Relaxed structures from a DFT study of interstitial C at the Frank partial of interstitial type in C (Fd-3m)

They can include metastable forms and reference structures, such as a clean host or a free molecule. Learned potentials proposed many of the starting structures, and made any amorphous part.

The defect in the dipole's cell (C625, charge +1), relaxed in r2SCAN:
625
Lattice="13.1884 -13.3421 0.0001 13.2961 13.3421 0.0001 0 0 10.0687" pbc="T T T"
C 16.673 -8.155 0.006
C 16.7 -6.628 0.029
C 12.282 -6.46 0.01
C 18.185 -6.259 0.05
C 9.328 -6.069 0.006
C 13.759 -5.96 0.022
C 9.312 -4.503 0.028
C 13.771 -4.419 0.045
C 10.792 -3.915 0.044
C 15.317 3.929 0.032
C 12.338 4.424 0.042
C 16.794 4.525 0.012
C 12.347 5.965 0.018
C 13.823 6.47 0.002
C 9.408 6.621 0.031
C 9.435 8.149 0.009
C 18.21 -4.696 0.064
C 19.689 -4.335 0.07
C 15.266 -3.954 0.059
C 19.741 -2.754 0.092
C 15.288 -2.387 0.083
C 10.784 -2.345 0.074
C 7.781 -1.942 0.083
C 16.788 -1.926 0.108
C 12.292 -1.817 0.078
C 12.306 -0.25 0.1
C 13.811 0.257 0.093
C 13.822 1.825 0.07
C 9.319 1.922 0.123
C 18.33 1.968 0.06
C 10.822 2.388 0.091
C 15.329 2.355 0.058
C 6.369 2.739 0.093
C 10.842 3.953 0.062
C 6.421 4.32 0.072
C 7.899 4.684 0.069
C 7.923 6.246 0.053
C 16.781 -0.302 0.161
C 9.329 0.306 0.187
C 7.852 -0.163 0.293
C 18.254 0.159 0.266
C 5.329 -0.9 1.01
C 20.776 0.907 1.037
C 3.874 -0.722 1.076
C 22.246 -0.712 1.12
C 3.863 0.714 1.099
C 22.232 0.729 1.105
C 12.994 -12.577 1.175
C 15.843 -10.584 1.211
C 11.582 -10.528 1.206
C 13.004 -10.008 1.215
C 8.632 -8.695 1.229
C 13.01 -8.493 1.24
C 10.088 -8.067 1.24
C 7.134 -6.299 1.244
C 7.116 -4.744 1.246
C 4.119 -3.132 1.192
C 21.95 -3.12 1.234
C 23.448 -2.758 1.216
C 5.549 -2.387 1.184
C 23.579 -1.257 1.163
C 2.527 1.259 1.15
C 24.91 1.277 1.177
C 20.555 2.402 1.199
C 4.154 3.113 1.228
C 21.982 3.147 1.208
C 18.99 4.769 1.245
C 18.972 6.325 1.242
C 16.032 6.556 1.247
C 16.014 8.084 1.227
C 13.094 8.499 1.235
C 17.471 8.714 1.218
C 13.099 10.014 1.21
C 14.521 10.538 1.194
C 14.491 12.073 1.16
C 13.112 12.584 1.172
C 17.39 -8.728 1.263
C 14.471 -8.014 1.252
C 18.909 -6.857 1.31
C 10.07 -6.535 1.26
C 14.488 -6.492 1.276
C 15.974 -6.062 1.291
C 11.541 -5.963 1.273
C 20.409 -4.945 1.309
C 15.995 -4.513 1.313
C 11.536 -4.416 1.298
C 17.484 -4.102 1.328
C 8.566 -4.033 1.29
C 13.028 -3.896 1.309
C 8.536 -2.416 1.331
C 13.036 -2.34 1.332
C 10.037 -1.831 1.345
C 14.541 -1.846 1.342
C 11.564 1.848 1.348
C 16.071 1.844 1.324
C 13.072 2.347 1.327
C 17.569 2.444 1.298
C 13.078 3.903 1.303
C 8.619 4.089 1.336
C 17.537 4.064 1.27
C 14.569 4.429 1.286
C 10.11 4.506 1.316
C 5.696 4.931 1.31
C 14.563 5.976 1.263
C 10.131 6.056 1.292
C 11.616 6.492 1.274
C 7.197 6.844 1.311
C 11.633 8.014 1.25
C 8.714 8.72 1.265
C 17.517 -2.512 1.356
C 19.018 -2.114 1.393
C 14.545 -0.269 1.358
C 10.063 -0.234 1.407
C 16.033 0.235 1.377
C 11.561 0.275 1.372
C 7.085 2.093 1.422
C 8.584 2.497 1.373
C 18.97 -0.449 1.58
C 7.121 0.434 1.665
C 5.73 -0.067 2.159
C 20.36 0.072 2.153
C 21.463 -1.05 2.35
C 4.633 1.047 2.346
C 13.665 -12.065 2.434
C 3.355 -2.727 2.438
C 3.248 -1.241 2.368
C 1.858 -0.753 2.405
C 24.248 -0.752 2.423
C 1.849 0.756 2.415
C 24.23 0.759 2.423
C 22.832 1.245 2.397
C 12.431 12.071 2.432
C 13.705 -10.527 2.468
C 10.856 -10.036 2.469
C 15.15 -10.047 2.476
C 10.83 -8.53 2.493
C 15.187 -8.548 2.505
C 16.671 -8.157 2.524
C 12.281 -7.988 2.504
C 7.867 -6.736 2.504
C 16.697 -6.63 2.546
C 12.28 -6.462 2.527
C 9.327 -6.07 2.522
C 13.756 -5.963 2.54
C 9.312 -4.503 2.546
C 6.38 -4.315 2.492
C 6.322 -2.757 2.479
C 21.234 -2.526 2.483
C 4.86 2.519 2.48
C 22.739 2.735 2.456
C 19.775 2.776 2.485
C 15.312 3.936 2.545
C 19.728 4.339 2.494
C 16.788 4.542 2.522
C 21.183 5.068 2.492
C 12.347 5.965 2.536
C 16.774 6.097 2.506
C 13.823 6.47 2.52
C 9.406 6.621 2.547
C 18.239 6.76 2.497
C 13.82 7.996 2.497
C 9.432 8.147 2.523
C 18.216 8.296 2.485
C 10.915 8.547 2.504
C 15.269 8.541 2.483
C 10.951 10.047 2.477
C 15.24 10.044 2.457
C 12.394 10.531 2.464
C 18.182 -6.261 2.567
C 18.202 -4.701 2.58
C 13.767 -4.423 2.563
C 19.68 -4.336 2.582
C 15.259 -3.96 2.576
C 10.791 -3.915 2.562
C 19.72 -2.759 2.595
C 15.278 -2.395 2.599
C 10.784 -2.345 2.593
C 7.782 -1.942 2.6
C 16.767 -1.944 2.619
C 12.292 -1.816 2.597
C 12.304 -0.249 2.62
C 13.806 0.259 2.612
C 13.816 1.828 2.586
C 9.32 1.922 2.641
C 18.319 2.005 2.552
C 10.822 2.388 2.608
C 15.318 2.363 2.57
C 6.369 2.739 2.61
C 10.842 3.953 2.579
C 6.421 4.32 2.589
C 12.337 4.424 2.56
C 7.898 4.685 2.586
C 7.922 6.248 2.569
C 16.752 -0.318 2.652
C 18.214 0.081 2.688
C 9.329 0.306 2.705
C 7.852 -0.163 2.811
C 5.33 -0.901 3.527
C 20.707 0.873 3.549
C 3.875 -0.722 3.594
C 22.224 -0.721 3.623
C 3.864 0.714 3.617
C 22.178 0.716 3.625
C 12.983 -12.577 3.69
C 15.844 -10.584 3.728
C 11.573 -10.53 3.722
C 12.999 -10.009 3.732
C 8.626 -8.698 3.745
C 4.12 -3.133 3.709
C 21.948 -3.13 3.742
C 23.443 -2.759 3.728
C 5.549 -2.387 3.701
C 23.563 -1.257 3.672
C 2.528 1.259 3.668
C 24.891 1.275 3.69
C 20.536 2.383 3.724
C 4.154 3.113 3.745
C 21.971 3.139 3.723
C 16.015 8.082 3.746
C 17.472 8.712 3.736
C 13.096 10.015 3.726
C 14.518 10.538 3.711
C 14.485 12.074 3.676
C 13.101 12.584 3.687
C 17.39 -8.728 3.78
C 13.007 -8.495 3.757
C 10.085 -8.069 3.756
C 14.469 -8.015 3.769
C 18.908 -6.857 3.828
C 10.069 -6.535 3.778
C 14.486 -6.494 3.794
C 7.134 -6.299 3.761
C 15.97 -6.066 3.81
C 11.541 -5.963 3.791
C 20.407 -4.944 3.824
C 7.116 -4.744 3.763
C 15.99 -4.52 3.832
C 11.537 -4.415 3.816
C 17.47 -4.115 3.848
C 8.566 -4.033 3.807
C 13.031 -3.894 3.828
C 8.536 -2.416 3.848
C 16.066 1.863 3.825
C 13.073 2.348 3.846
C 17.55 2.505 3.777
C 13.079 3.903 3.822
C 17.529 4.083 3.772
C 14.57 4.43 3.804
C 10.109 4.507 3.834
C 18.991 4.773 3.758
C 5.696 4.931 3.827
C 14.564 5.976 3.782
C 10.13 6.057 3.81
C 18.973 6.325 3.757
C 11.616 6.493 3.792
C 16.033 6.554 3.766
C 7.195 6.845 3.827
C 11.631 8.016 3.767
C 13.092 8.5 3.752
C 8.713 8.715 3.776
C 17.494 -2.542 3.874
C 13.04 -2.338 3.852
C 18.951 -2.147 3.897
C 10.037 -1.831 3.862
C 14.551 -1.84 3.863
C 18.851 -0.529 3.914
C 14.554 -0.263 3.877
C 10.063 -0.234 3.925
C 11.562 0.276 3.891
C 16.047 0.252 3.888
C 11.565 1.848 3.867
C 7.085 2.094 3.939
C 8.584 2.498 3.891
C 8.619 4.09 3.853
C 7.121 0.434 4.183
C 20.199 -0.2 4.488
C 5.731 -0.067 4.676
C 21.424 -1.094 4.831
C 13.663 -12.065 4.947
C 3.247 -1.241 4.883
C 1.856 -0.753 4.92
C 24.233 -0.749 4.934
C 1.847 0.756 4.929
C 24.21 0.76 4.936
C 4.634 1.047 4.863
C 22.801 1.247 4.907
C 12.422 12.073 4.947
C 13.704 -10.527 4.983
C 10.85 -10.036 4.986
C 15.15 -10.047 4.993
C 10.828 -8.529 5.01
C 15.187 -8.548 5.022
C 16.672 -8.156 5.041
C 12.281 -7.987 5.021
C 7.867 -6.735 5.021
C 12.281 -6.46 5.045
C 9.328 -6.069 5.04
C 6.38 -4.315 5.009
C 6.322 -2.758 4.996
C 3.355 -2.728 4.954
C 21.244 -2.553 4.989
C 18.237 0.422 5.005
C 18.282 2.032 4.991
C 4.86 2.519 4.997
C 22.725 2.739 4.973
C 19.782 2.783 5.007
C 19.729 4.34 5.012
C 16.794 4.53 5.045
C 21.184 5.071 5.01
C 16.777 6.091 5.029
C 13.823 6.47 5.038
C 18.24 6.758 5.016
C 13.82 7.996 5.014
C 9.431 8.151 5.041
C 18.216 8.294 5.002
C 10.913 8.549 5.021
C 15.269 8.541 5
C 15.239 10.044 4.973
C 10.946 10.051 4.993
C 12.39 10.533 4.979
C 16.699 -6.629 5.064
C 18.183 -6.26 5.086
C 13.76 -5.959 5.058
C 18.206 -4.699 5.1
C 9.312 -4.503 5.063
C 13.773 -4.415 5.082
C 19.681 -4.334 5.102
C 10.792 -3.914 5.08
C 15.272 -3.948 5.096
C 19.732 -2.758 5.121
C 15.302 -2.372 5.124
C 10.785 -2.344 5.11
C 7.782 -1.943 5.117
C 16.819 -1.906 5.147
C 12.294 -1.815 5.115
C 12.308 -0.248 5.138
C 13.816 0.26 5.132
C 13.823 1.827 5.106
C 10.823 2.389 5.126
C 15.328 2.362 5.091
C 6.369 2.739 5.127
C 15.317 3.932 5.066
C 10.842 3.954 5.097
C 6.421 4.32 5.107
C 12.338 4.424 5.078
C 7.898 4.686 5.103
C 12.347 5.965 5.054
C 7.922 6.249 5.086
C 9.406 6.623 5.065
C 16.815 -0.244 5.18
C 9.329 0.306 5.222
C 9.32 1.922 5.158
C 7.852 -0.163 5.328
C 19.556 0.239 5.704
C 5.329 -0.901 6.044
C 3.874 -0.722 6.11
C 22.183 -0.702 6.135
C 3.863 0.714 6.133
C 22.147 0.732 6.125
C 12.984 -12.577 6.2
C 15.844 -10.584 6.244
C 11.575 -10.529 6.237
C 13.001 -10.008 6.247
C 4.12 -3.133 6.225
C 23.438 -2.751 6.244
C 5.549 -2.387 6.218
C 23.542 -1.245 6.18
C 2.528 1.259 6.183
C 24.894 1.276 6.199
C 13.095 10.015 6.241
C 14.518 10.538 6.226
C 14.485 12.074 6.19
C 13.101 12.584 6.198
C 8.634 -8.683 6.268
C 17.391 -8.727 6.297
C 13.009 -8.492 6.273
C 10.088 -8.062 6.275
C 14.472 -8.012 6.286
C 18.91 -6.856 6.346
C 10.072 -6.531 6.295
C 14.491 -6.488 6.311
C 7.134 -6.3 6.279
C 15.979 -6.057 6.326
C 11.542 -5.961 6.308
C 20.412 -4.945 6.345
C 7.116 -4.744 6.281
C 16.006 -4.503 6.35
C 11.539 -4.413 6.332
C 8.566 -4.033 6.325
C 13.033 -3.892 6.344
C 21.951 -3.119 6.27
C 20.697 1.018 6.347
C 17.576 2.436 6.32
C 20.55 2.473 6.31
C 4.154 3.113 6.262
C 21.978 3.167 6.255
C 13.08 3.902 6.339
C 17.545 4.056 6.306
C 14.572 4.428 6.323
C 18.992 4.769 6.283
C 5.697 4.931 6.344
C 14.565 5.975 6.3
C 10.131 6.057 6.327
C 18.973 6.324 6.276
C 11.616 6.493 6.308
C 16.035 6.551 6.285
C 7.198 6.845 6.345
C 11.631 8.016 6.283
C 16.015 8.081 6.264
C 13.092 8.5 6.268
C 8.715 8.721 6.301
C 17.472 8.712 6.253
C 17.5 -4.09 6.367
C 17.555 -2.484 6.407
C 8.536 -2.416 6.365
C 13.043 -2.336 6.368
C 10.037 -1.83 6.379
C 14.557 -1.837 6.379
C 14.569 -0.264 6.395
C 10.064 -0.234 6.442
C 11.563 0.276 6.407
C 16.081 0.256 6.414
C 11.567 1.848 6.384
C 16.084 1.85 6.359
C 13.076 2.347 6.364
C 8.584 2.498 6.408
C 8.619 4.09 6.37
C 10.11 4.507 6.351
C 19.084 -2.131 6.492
C 7.085 2.094 6.456
C 7.121 0.434 6.7
C 19.278 -0.566 6.877
C 5.73 -0.067 7.193
C 3.247 -1.241 7.399
C 1.856 -0.753 7.435
C 24.241 -0.749 7.449
C 1.848 0.757 7.444
C 24.231 0.761 7.445
C 4.633 1.047 7.38
C 22.841 1.25 7.424
C 13.664 -12.065 7.461
C 13.705 -10.526 7.499
C 10.86 -10.033 7.504
C 15.151 -10.047 7.509
C 10.833 -8.526 7.528
C 15.189 -8.546 7.539
C 12.283 -7.986 7.538
C 7.867 -6.732 7.541
C 6.38 -4.315 7.526
C 6.322 -2.758 7.513
C 3.355 -2.728 7.47
C 21.264 -2.523 7.544
C 21.541 -1.043 7.457
C 20.52 0.056 7.489
C 4.86 2.519 7.514
C 22.745 2.742 7.492
C 19.721 4.358 7.55
C 21.185 5.076 7.534
C 16.779 6.088 7.546
C 18.239 6.759 7.534
C 13.82 7.996 7.531
C 18.216 8.294 7.519
C 10.915 8.55 7.537
C 15.269 8.541 7.516
C 15.239 10.044 7.49
C 10.95 10.052 7.51
C 12.393 10.533 7.495
C 12.427 12.073 7.457
C 16.673 -8.154 7.558
C 16.702 -6.626 7.581
C 12.283 -6.459 7.561
C 18.186 -6.257 7.602
C 9.328 -6.067 7.558
C 13.761 -5.958 7.574
C 18.216 -4.693 7.619
C 9.313 -4.502 7.58
C 13.774 -4.416 7.597
C 19.7 -4.344 7.632
C 10.792 -3.914 7.596
C 15.273 -3.948 7.611
C 15.3 -2.38 7.635
C 10.785 -2.344 7.626
C 7.781 -1.942 7.634
C 12.295 -1.815 7.631
C 13.82 0.259 7.647
C 13.826 1.826 7.624
C 18.353 1.967 7.598
C 10.823 2.388 7.643
C 15.334 2.358 7.611
C 6.369 2.739 7.644
C 19.778 2.819 7.556
C 15.32 3.928 7.585
C 10.843 3.953 7.614
C 6.421 4.32 7.624
C 12.338 4.424 7.595
C 16.797 4.52 7.565
C 7.899 4.685 7.62
C 12.347 5.965 7.57
C 7.923 6.248 7.604
C 13.824 6.47 7.554
C 9.407 6.623 7.582
C 9.434 8.15 7.56
C 19.765 -2.786 7.665
C 16.811 -1.915 7.66
C 16.829 -0.3 7.698
C 12.31 -0.249 7.653
C 9.329 0.306 7.739
C 9.32 1.922 7.675
C 7.852 -0.163 7.845
C 18.33 0.154 7.815
C 5.329 -0.9 8.561
C 3.874 -0.722 8.627
C 3.863 0.714 8.65
C 12.991 -12.576 8.718
C 4.119 -3.133 8.742
C 5.549 -2.387 8.735
C 23.605 -1.259 8.729
C 22.294 -0.711 8.703
C 22.268 0.733 8.693
C 20.82 0.9 8.691
C 2.527 1.259 8.7
C 24.907 1.277 8.719
C 14.519 10.538 8.743
C 14.487 12.074 8.706
C 13.105 12.584 8.717
C 15.844 -10.584 8.761
C 11.582 -10.528 8.755
C 13.004 -10.007 8.765
C 8.634 -8.692 8.784
C 17.391 -8.727 8.814
C 13.011 -8.492 8.791
C 10.09 -8.065 8.792
C 14.473 -8.012 8.803
C 10.072 -6.533 8.812
C 14.491 -6.489 8.827
C 7.133 -6.297 8.798
C 15.977 -6.059 8.843
C 11.542 -5.962 8.825
C 7.115 -4.743 8.799
C 11.538 -4.414 8.849
C 8.566 -4.033 8.842
C 21.963 -3.12 8.793
C 23.458 -2.759 8.772
C 20.561 2.405 8.771
C 4.154 3.114 8.779
C 21.986 3.149 8.766
C 17.543 4.055 8.827
C 14.572 4.427 8.839
C 18.988 4.78 8.805
C 14.565 5.974 8.816
C 10.131 6.057 8.844
C 18.97 6.329 8.798
C 11.616 6.493 8.825
C 16.035 6.551 8.801
C 11.632 8.016 8.801
C 16.015 8.082 8.78
C 13.093 8.5 8.785
C 8.72 8.719 8.821
C 17.471 8.713 8.77
C 13.097 10.015 8.759
C 18.912 -6.856 8.863
C 20.417 -4.95 8.866
C 16.001 -4.508 8.865
C 17.492 -4.096 8.882
C 13.032 -3.894 8.86
C 17.533 -2.5 8.917
C 8.536 -2.416 8.882
C 13.041 -2.338 8.883
C 10.037 -1.831 8.896
C 14.553 -1.841 8.893
C 14.565 -0.268 8.908
C 16.074 0.241 8.929
C 11.562 0.275 8.923
C 11.566 1.848 8.9
C 16.085 1.842 8.875
C 13.076 2.346 8.88
C 17.581 2.428 8.854
C 8.584 2.497 8.925
C 13.08 3.902 8.856
C 8.62 4.09 8.887
C 10.11 4.507 8.868
C 5.697 4.931 8.861
C 7.2 6.842 8.866
C 19.033 -2.112 8.976
C 10.064 -0.234 8.958
C 7.085 2.094 8.973
C 18.996 -0.425 9.222
C 7.121 0.434 9.217
C 5.73 -0.067 9.71
C 20.396 0.072 9.792
C 3.247 -1.241 9.917
C 21.488 -1.05 9.93
C 4.632 1.047 9.897
C 13.666 -12.065 9.982
C 13.706 -10.526 10.018
C 10.865 -10.03 10.021
C 15.151 -10.047 10.027
C 10.835 -8.526 10.045
C 6.379 -4.314 10.044
C 6.322 -2.757 10.031
C 3.355 -2.727 9.988
C 21.251 -2.524 10.044
C 1.857 -0.753 9.954
C 24.27 -0.751 9.983
C 1.849 0.757 9.963
C 24.258 0.762 9.978
C 22.878 1.256 9.957
C 4.86 2.518 10.031
C 22.754 2.743 10.011
C 19.785 2.78 10.044
C 19.726 4.341 10.05
C 21.185 5.069 10.046
C 13.82 7.996 10.048
C 18.215 8.296 10.038
C 15.269 8.542 10.033
C 10.956 10.046 10.032
C 15.24 10.045 10.007
C 12.399 10.531 10.017
C 12.444 12.07 9.988
C 15.188 -8.547 10.056
C 12.284 -7.986 10.055
C 7.867 -6.735 10.057
C 16.777 6.091 10.062
C 18.238 6.762 10.052
C 10.918 8.546 10.058
